First-principles data

When In2Ga3AlAsP5 (space group P1) is calculated with rSCAN (remark: doubtful: it includes the strain energy of another functional's geometry), the enthalpy of mixing ΔH_mix from the C2 end members In₂Ga₃AlAs₆ and In₂Ga₃AlP₆ is 3.598 meV/atom.